Computed values

With CCSD(T)//PBE0-D3(BJ), we obtain for the gas-phase reaction RuOF2 → RuF2 + O (remark: not checked against measurements; a ground state's spin is unsure; spin-orbit coupling is treated only roughly) an enthalpy change for the reaction at 298 K of 412.6 kJ mol⁻¹. With RPBE//PBE0-D3(BJ), we obtain for the gas-phase reaction cyclo[CH2CH2CH2CHCH] → cyclo[CH2CH2CHCHCH] + H (remark: not checked against measurements) an enthalpy change for the reaction at 298 K of 317.5 kJ mol⁻¹. Calculations on the gas-phase reaction Zn(C2H5)Br → Zn(C2H5) + Br with CCSD(T)//PBE0-D3(BJ) (remark: not checked against measurements) yield an enthalpy change for the reaction at 298 K of 406.1 kJ mol⁻¹. Calculations on the vapor-phase ligand metathesis of RhCl3 with AlH(CH3)2 giving RhHCl2 and Al(CH3)2Cl with r2SCAN-D4//ωB97X-D3(BJ) (remark: not checked against measurements; a ground state's spin is unsure) yield a molar reaction enthalpy Δ<sub>r</sub>H at T = 298 K of -198.1 kJ mol⁻¹. Calculations on the gas-phase ligand exchange RhH(CO)4 + Al(CH3)3 → Rh(CH3)(CO)4 + AlH(CH3)2 with ωB97M-V//ωB97X-D3(BJ) (remark: not checked against measurements) yield a molar reaction enthalpy Δ<sub>r</sub>H at T = 298 K of 77.2 kJ mol⁻¹, a Gibbs free energy of reaction at 100 °C and 1 bar of 78.0 kJ mol⁻¹, a Gibbs free energy of reaction at 200 °C and 1 bar of 77.9 kJ mol⁻¹, a Gibbs free energy of reaction at 300 °C and 1 bar of 77.8 kJ mol⁻¹ and a Gibbs free energy of reaction at 400 °C and 1 bar of 77.7 kJ mol⁻¹. Calculations on the gas-phase ligand exchange Ru(EtCp)(dmpd) + Al(CH3)3 → Ru(EtCp)(CH3) + Al(dmpd)(CH3)2 (dmpd: 2,4-dimethylpentadienyl) with PBE0-D3(BJ)//ωB97X-D3(BJ) (remark: not checked against measurements) yield a molar reaction enthalpy Δ<sub>r</sub>H at T = 298 K of 265.2 kJ mol⁻¹. Calculations on the formation of CH<sub>3</sub>Si(CH<sub>3</sub>)<sub>2</sub>SiH<sub>3</sub> from SiH(CH<sub>3</sub>)<sub>3</sub> and SiH<sub>2</sub> via gas-phase insertion with r2SCAN-D4//ωB97X-D3(BJ) yield a molar reaction enthalpy Δ<sub>r</sub>H at T = 298 K of -247.3 kJ mol⁻¹. With r2SCAN-D4//ωB97X-D3(BJ), we obtain for the gas-phase reaction Mo(MeCp)(CO)(NO) + SiH3OH → MoH(OSiH3)(MeCp)(CO)(NO) (second reactant: a molecular model of a lone silanol, in its smallest model; surface modeled: silica) (remark: not checked against measurements) a molar reaction enthalpy Δ<sub>r</sub>H at T = 298 K of -120.9 kJ mol⁻¹. Calculations on the gas-phase reaction SiH2Me2 + HF → SiHMe2F + H2 with r2SCAN-D4//PBE0-D3(BJ) yield a ΔH(298 K) of reaction of -139.5 kJ mol⁻¹. Calculations on the gas-phase reaction W(OtBu)6 + NH3 → W(NH2)(OtBu)5 + tBuOH with ωB97M-V//PBE0-D3(BJ) (remark: not checked against measurements) yield a ΔH(298 K) of reaction of 48.5 kJ mol⁻¹, a free energy change ΔG for the reaction at 298 K, 1 bar of 35 kJ mol⁻¹, a free energy change ΔG for the reaction at 500 K, 1 bar of 25 kJ mol⁻¹ and a free energy change ΔG for the reaction at 700 K, 1 bar of 14 kJ mol⁻¹. With r2SCAN-D4//ωB97X-D3(BJ), we obtain for the gas-phase reaction HfCpCl3 + B(OH)(OSiH3)2 → Hf(OB(OSiH3)2)Cl3 + CpH (second reactant: a molecular model of boron's hydroxyl; surface modeled: silica) (remark: not checked against measurements) a molar reaction enthalpy Δ<sub>r</sub>H at T = 298 K of 21.3 kJ mol⁻¹. With CCSD(T)//PBE0-D3(BJ), we obtain for the gas-phase reaction Ga(OtBu)3 + H2O → Ga(OH)(OtBu)2 + tBuOH (remark: not checked against measurements) a ΔH(298 K) of reaction of 8.4 kJ mol⁻¹.